DFT results

hexagonal Sr2PtCuAs2 [#187]; r2SCAN meta-GGA; resistivity ρ at 300 K: 38.6 μΩ cm
ScInPb2 [P4/mmm]; r2SCAN meta-GGA; mean atomic volume: 25.8 Å³ per atom
orthorhombic NbRhB [#62]; time-dependent LDA; TDDFT principal electron energy-loss peak position: 24.7 eV
orthorhombic Hf4Al11Si [#47]; r2SCAN+rVV10; net magnetization: 0.00 μ_B/atom